Calculated properties

At the rev-vdW-DF2 level, Al(N(CH3)2)3 adsorbed on Al/Ni-terminated NiAl(110) precovered with 2.4 dmap per nm² (1.64 nm² cell, dmap: 1-dimethylamino-2-propoxide) (remark: the surface itself rearranges; the layer rearranges into a higher form than its reference, and a lower one may exist; the layer has a lower arrangement that the search missed) shows a net Bader charge on the adsorbate of -0.36 e, a work function change on adsorption of 0.44 eV and a highest harmonic wavenumber of the adsorbate of 3040 cm-1.

According to rev-vdW-DF2, the reaction Ir(CH2CHCH2)2* + O* → Ir(CH2CHCH2)(CH2CHCH)* + OH* on Ir(100) (remark: this method puts whole depositions too far uphill) has a reaction energy (each species adsorbed separately) of -0.45 eV.

According to DFT-r2SCAN, an O atom (bonded to 3 Ga at 1.82 to 1.91 Å) in a-Ga2O3 (defect-free, quenched sample 6) (remark: such values missed their lab check; a learned potential made the glass) has a quadrupole coupling C_Q of ¹⁷O of 5.43 MHz and a field-gradient asymmetry η of 0.51.

At the DFT-HSE06 level, the Nb–F complex (Nb(Zr)–F(i)) in baddeleyite (ZrO2) (charge -1, spin 1/2, about C1 symmetry, nucleus: F with 3 Zr at 2.19 to 2.40 Å and 4 O at 2.29 to 2.45 Å, part of the defect, 3.31 Å from the atom with the most spin) shows a net spin on the atom (in its Voronoi cell) of 0.004 electrons.

According to DFT-r2SCAN, an O atom (bonded to 2 In and 2 Zn; 3.32 Å from the defect) at interstitial H (charge -1; as H on metal; nearest metals Zn at 1.6 Å, Zn at 1.9 Å, In at 2.2 Å, Zn at 3.0 Å and In at 3.4 Å) in non-crystalline In-Zn oxide of metal composition In:Zn = 1:2 (remark: not checked against measurements; a learned potential made the glass; usually not the lowest form at this charge; without the cell's charged background, about 0.2 eV higher per unit of positive charge; with the core hole its sign may differ) has an initial-state O 1s binding-energy shift (relative to its element's mean in the defect-free film) of 0.10 eV and an initial-state O 1s binding-energy shift (relative to the same atom without the defect) of 0.10 eV.

At the DFT-r2SCAN level, the Mg–H complex (Mg(C)–H(i)) in cubic diamond (C) (in its lowest form at each charge) shows a lowest principal value of the elastic dipole (positive if it expands the crystal) (charge 0) of 26.0 eV, a middle principal value of the elastic dipole (positive if it expands the crystal) (charge 0) of 39.9 eV and a highest principal value of the elastic dipole (positive if it expands the crystal) (charge 0) of 43.7 eV.

At the harmonic transition-state theory on RPBE//rev-vdW-DF2 level, the reaction Ru(Cp)* + H* → Ru* + CpH* on Al/Ru-terminated RuAl(110) (remark: only an estimate, as no saddle converged) shows a log10 of the forward rate constant in s⁻¹ (200 °C, per site at unit coverages) of -18.4, a log10 of the forward rate constant in s⁻¹ (300 °C, per site at unit coverages) of -13.1, a log10 of the forward rate constant in s⁻¹ (400 °C, per site at unit coverages) of -9.4 and a log10 of the backward rate constant in s⁻¹ (300 °C, per site at unit coverages) of 2.3.

According to HSE06 on r2SCAN geometries, an In atom (neighbours O at 2.10, 2.16, 2.21 and 2.24 Å; H at 2.16 Å; nearest metal Zn at 2.79 Å; 1.94 Å from the defect) with the most spin in its sphere at an O vacancy holding one H (charge 0; as H on metal; the missing O was bonded to 3 In and 1 Zn; nearest metals Zn at 1.8 Å, In at 1.9 Å, In at 2.3 Å, In at 2.3 Å and Ga at 3.5 Å) in a-InGaZnO4 (remark: not checked against measurements; a learned potential made the glass; it may ionize in a larger cell; this method's Ga and In couplings were 30 to 70% too small in two measured radicals; the isotropic part lacks core polarization; this form is never the stable one in HSE06) has an isotropic ¹¹⁵In hyperfine coupling of 4511 MHz, a principal ¹¹⁵In hyperfine value (smallest in size) of 4431 MHz, a principal ¹¹⁵In hyperfine value (middle in size) of 4433 MHz and a principal ¹¹⁵In hyperfine value (largest in size) of 4669 MHz.

At the r2SCAN+rVV10//rev-vdW-DF2 level, MoBr4 on the Si-terminated tetragonal MoSi2(112) surface at an initial Br coverage of 6.5 atoms/nm² (1.24 nm² cell) (remark: the same calculation in rev-vdW-DF2 missed its lab check on clean surfaces; the surface itself rearranges; it may split as it lands; the layer has a lower arrangement that the search missed; it binds differently on the clean surface) shows a change in adsorption energy from the clean surface (positive if weaker) of 2.48 eV.

At the LAK on r2SCAN geometries level, Zn2SnO4 (P4122) with Ce on 12.5% of the Sn sites (1.5×10²¹ cm⁻³) (periodic array of neutral dopants, at the undoped r2SCAN lattice, no spin-orbit coupling) (remark: not checked against measurements) shows a calculated mean energy of the impurity band in the gap (above the valence band edge) of 2.29 eV, a calculated bottom of the impurity band in the gap (above the valence band edge) of 2.29 eV, a calculated top of the impurity band in the gap (above the valence band edge) of 2.29 eV, a filling of the impurity band in the gap of 0.0 %, a share on Ce of the impurity band in the gap of 99 % and a share on Ce's neighbors of the impurity band in the gap of 0.0 %.

According to DFT-r2SCAN, a Co-on-Al substitution in rhombohedral LaAlO3 (in its lowest form at each charge) (remark: rough, as the host's stress is far from linear; not checked against measurements) has a lowest principal value of the elastic dipole (positive if it expands the crystal) (charge 0) of -0.1 eV, a middle principal value of the elastic dipole (positive if it expands the crystal) (charge 0) of 0.6 eV and a highest principal value of the elastic dipole (positive if it expands the crystal) (charge 0) of 0.6 eV.

According to DFT-r2SCAN, P on Si's site next to a vacancy of Si in α-quartz SiO2 in P3221 (net spin 1 μB at charge -2 and 0 μB at charge -3, in a metastable form at charge -2) (remark: one charge is never the lowest (negative U); an unsure charge correction; less sure for a partly filled level; such energies were too low in their lab check) has a vertical emission energy if radiative (electron capture at charge -2) of 1.80 eV, a vertical photoionization energy (electron release from charge -3) of 3.55 eV, a vertical emission energy if radiative (hole capture at charge -3) of 3.06 eV and a vertical photoionization energy (hole release from charge -2) of 4.81 eV.

According to HSE06 on r2SCAN+rVV10 geometries, 2H-MoS2 (P63/mmc) with 6.25% of the S atoms replaced by Te (2.3×10²¹ cm⁻³) (bulk layered crystal, periodic array of neutral dopants, at the undoped r2SCAN+rVV10 lattice, no spin-orbit coupling) (remark: not checked against measurements) has a dopant scattering potential for electrons (rms matrix element times cell volume, between states 1.14 Å⁻¹ apart and 0.02 eV from the band edge) of 16 eV Å³.

According to DFT-r2SCAN, a C dangling bond (backed by three Si, a C adatom over a second-layer C) near the interface of nitrided SiO2 on the polar faces of 4H-SiC (0.5 Å into the amorphous SiO2 from interface 1, the Si face, (0001), of 4H-SiC against nitrided SiO2, total charge +1, reaction: C-H → bare C + H in a nearby bond) (remark: one path at one site in one model; the bonds that change differ from those named; an end point may not be fully relaxed; the same calculation in HSE06 missed its lab check) has an energy of the initial state relative to the neutral passivated site alone and a hole at the valence edge of 4H-SiC of 0.47 eV.

At the DFT-r2SCAN level, an O atom (bonded to 2 Ga and 1 Zn; 2.69 Å from the defect) at an O vacancy holding one H (charge +1; as H on metal; the missing O was bonded to 2 Ga and 1 Zn; nearest metals Ga at 1.6 Å, Zn at 2.3 Å, Ga at 2.8 Å, Ga at 2.8 Å and Ga at 3.2 Å) in amorphous Ga-Zn oxide (Ga:Zn = 5:1) (remark: not checked against measurements; a learned potential made the glass; without the cell's charged background, about 0.2 eV higher per unit of positive charge; with the core hole its sign may differ) shows an initial-state O 1s binding-energy shift (relative to its element's mean in the defect-free film) of -0.05 eV and an initial-state O 1s binding-energy shift (relative to the same atom without the defect) of 0.17 eV.

At the PBEsol on HSE06 geometries level, a Ge dangling bond (backed by two Si and one Ge) (charge -1; 0.7 Å into the Si0.25Ge0.75 from the interface; nearest its centre are Ge at 0.0 Å, Si at 2.4 Å and Si at 2.5 Å) in a stack of SiO2 film on a relaxed Si0.25Ge0.75(001) substrate (remark: atoms' shifts narrowly missed their lab check; one small model of the interface; the alloy is an ordered stand-in) shows an initial-state Ge 2p binding-energy shift caused by the defect (one atom 0.0 Å from the defect's centre) of -1.11 eV, an initial-state Si 2p binding-energy shift caused by the defect (one atom 2.4 Å from the defect's centre) of -0.66 eV, an initial-state Si 2p binding-energy shift caused by the defect (one atom 2.5 Å from the defect's centre) of -0.51 eV, an initial-state Ge 2p binding-energy shift caused by the defect (one atom 2.5 Å from the defect's centre) of -0.49 eV, an initial-state O 1s binding-energy shift caused by the defect (one atom 3.1 Å from the defect's centre) of -0.36 eV and an initial-state O 1s binding-energy shift caused by the defect (one atom 3.4 Å from the defect's centre, the lower in value of 2 sorts there) of -0.57 eV.

According to DFT-HSE06, an O vacancy near the interface of HfO2/SiO2 on Si(110) (1.2 Å into the amorphous SiO2 from interface 1, the upper (110) face of Si against SiO2, at a site bonded to 2 Si) (remark: one site in one model; the defect moves or rebonds away from this site) has a net spin moment (charge state 0) of 0.00 μB and a shortest distance across the vacancy, Si-Si (charge state 0) of 2.35 Å.

At the r2SCAN on HSE06 geometries level, a Bi-on-Al substitution in α-Al2O3 in R-3c, no. 167 (charge +1, spin 1/2, about C3 symmetry, nucleus: Al with 6 O at 1.84 to 2.01 Å, 2.93 Å from the atom with the most spin) shows a quadrupole coupling eQVzz/h of ²⁷Al of 3.79 MHz and a net spin on the atom (in its Voronoi cell) of -0.001 electrons.

At the binary-encounter-Bethe (BEB) theory on G0W0 levels//ωB97X-D3(BJ) level, gaseous Si(OMe)3(OPh) (name: trimethoxy(phenoxy)silane) (remark: not checked against measurements) shows an electron energy at the peak of the ionization cross section of 79 eV.

At the harmonic transition-state theory on optB88-vdW//rev-vdW-DF2 level, the reaction Si(CH3)2(OC(CH3)(CHC(CH3)(O)))* → acac* + Si(CH3)2* on Cu(111) (acac: acetylacetonate) (remark: the same calculation in rev-vdW-DF2 missed its lab check on barriers; no saddle was found on the path) shows a log10 of the forward rate constant in s⁻¹ (200 °C) of 5.6, a log10 of the forward rate constant in s⁻¹ (300 °C) of 7.2, a log10 of the forward rate constant in s⁻¹ (400 °C) of 8.4 and a log10 of the backward rate constant in s⁻¹ (300 °C, per site at unit coverages) of 12.2.

At the ωB97M-V//ωB97X-D3(BJ) level, the vapor-phase ligand metathesis of AlH(CH3)2 with SiH4 giving AlH2(CH3) and SiH3CH3 (remark: not checked against measurements) shows a reaction enthalpy at 298 K of 3.7 kJ/mol, a Gibbs energy of reaction at 100 °C and 1 bar of 2.1 kJ/mol, a Gibbs energy of reaction at 200 °C and 1 bar of 1.3 kJ/mol, a Gibbs energy of reaction at 300 °C and 1 bar of 0.4 kJ/mol and a Gibbs energy of reaction at 400 °C and 1 bar of -0.5 kJ/mol.

According to HISS, Ga on Ti's site in rutile TiO2 in P42/mnm (net spin 1 μB at charge 0 and 0 μB at charge -1) (remark: depends on the cell's size; such values missed their lab check) has a vertical emission energy if radiative (electron capture at charge 0) of 1.71 eV.

According to transition-state theory on rev-vdW-DF2//r2SCAN+rVV10, the etch step (*N)SiF3 + Cl2(g) → *NCl + SiClF3(g) (Cl2 breaking the last Si-N back bond; once the site has reacted with 2 HF; the site also has a dative bond) on β-Si3N4(0001) with 6.0 NH2 and 6.0 NH per nm² (1.50 nm² cell) (remark: r2SCAN+rVV10 missed its lab check on barriers; a higher saddle may lie on the way; a lower path may exist; other bonds change too; the reference surface relaxed to a lower form) has a log10 of the rate of crossing the barrier in s⁻¹ (from the gas at 1 Torr, per free site, 25 °C) of -10.4, a log10 of the rate of crossing the barrier in s⁻¹ (from the gas at 1 Torr, per free site, 250 °C) of -5.0, a log10 of the rate of crossing the barrier in s⁻¹ (from the gas at 1 Torr, per free site, 600 °C) of -2.0, a log10 of the rate constant of crossing the barrier in s⁻¹ (from the adsorbed state, 25 °C) of -6.2, a log10 of the rate constant of crossing the barrier in s⁻¹ (from the adsorbed state, 250 °C) of 1.5 and a log10 of the rate constant of crossing the barrier in s⁻¹ (from the adsorbed state, 600 °C) of 5.6.

At the HSE06 on r2SCAN geometries level, a Zn atom (neighbours O at 1.87, 1.94, 2.05 and 2.14 Å; nearest metal Ga at 2.91 Å; 2.15 Å from the defect) at an O vacancy with one H 3.1 Å away (charge 0; as H on metal; the missing O was bonded to 2 In and 2 Ga; the metals nearest to the vacant site are Zn at 2.2 Å, In at 2.2 Å, In at 2.3 Å, In at 2.5 Å and Ga at 3.6 Å) in non-crystalline In–Ga–Zn oxide with [In]:[Ga]:[Zn] = 3:2:1 (remark: not checked against measurements; a learned potential made the glass; it may ionize in a larger cell; the isotropic part lacks core polarization; this form is never the stable one in HSE06) shows an isotropic ⁶⁷Zn hyperfine coupling of 19.3 MHz, a principal ⁶⁷Zn hyperfine value (smallest in size) of 15.9 MHz, a principal ⁶⁷Zn hyperfine value (middle in size) of 19.5 MHz and a principal ⁶⁷Zn hyperfine value (largest in size) of 22.6 MHz.